When In₃B₂PAs₄ (space group Imm2) is calculated with MACE-MPA-0 (machine-learned potential), the E_form is 0.10 eV per atom. When Ba₃SrNi₂As₂O₁₂ (space group P-4m2) is calculated with PBEsol, the E_form is -1.80 eV per atom. When OsSnPb (space group Ima2) is calculated with PET-OMat-S (machine-learned potential), the E_form is 0.38 eV per atom. We ran r²SCAN on Zr₃Ga₅ (space group Pmmm) and found that its E_form is -0.59 eV per atom. When NaLiV₂S₄ (space group P-3m1) is calculated with rVV10, the E_form is -1.22 eV per atom. When In₆AlP₂Sb₅ (space group R3m) is calculated with HSE06 (remark: doubtful: it includes the strain energy of another functional's geometry), the E_form is -0.21 eV per atom. We ran PBEsol on MgIr₂S₆ (space group Cmmm) and found that its E_form is -0.33 eV per atom. We ran TM on Pt₂Cu₄Al (space group C2/m) (remark: doubtful: it includes the strain energy of another functional's geometry) and found that its E_form is -0.28 eV per atom. When Cs₂Rh₂NiS₄ (space group Cmme) is calculated with PET-OMat-S (machine-learned potential), the E_form is -0.71 eV per atom. When ZrNbPd12Sb2 (space group I4/mmm) is calculated with rev-vdW-DF2 (remark: doubtful: it includes the strain energy of another functional's geometry), the E_form is -0.48 eV per atom. We ran AM05 on Y₅AsSe₄ (space group Immm) (remark: doubtful: it includes the strain energy of another functional's geometry) and found that its E_form is -1.78 eV per atom. When Na2TeF6 (space group P-31c) is calculated with PBEsol, the E_form is -2.42 eV per atom.